| Crystal | Functional | Result |
|---|---|---|
| NV⁻ in 3C-SiC with cap Ge, 1.3% ¹³C and 3.9% ²⁹Si | r2SCAN hyperfine tensors in a cluster-correlation expansion | Ramsey decay time 0.477 µs; Hahn-echo decay time 1.50 ms |
| NV⁻ center in diamond with 2.4% ¹³C under (+1.5, +1.5, 0)% strain | r2SCAN hyperfine tensors in a cluster-correlation expansion (single nuclei) | Ramsey decay time 0.487 µs |
| NV defect (q = −1) in 3C-SiC with one Sn atom in a back position, strain components of 0%, 0% and +1%, and isotopic fractions of 2.1% carbon-13 and 2.4% silicon-29 | r2SCAN hyperfine tensors in a cluster-correlation expansion | Ramsey decay time 0.656 µs; Hahn-echo decay time 1.54 ms |